Computed values

O on Pt(111) under +2.4% strain
functional: the mean of r2SCAN and BEEF-vdW
ΔE_ads(O, θ = 1/4 ML): -1.30 eV
differential O adsorption energy from 1/4 to 1/2 ML: -0.847 eV
ΔE_ads(O, 1/2 → 1 ML): 0.186 eV
work function shift at 1/4 ML coverage: 0.17 eV
energy of interchanging the first and second layers of the O-covered surface: 0.00 eV/atom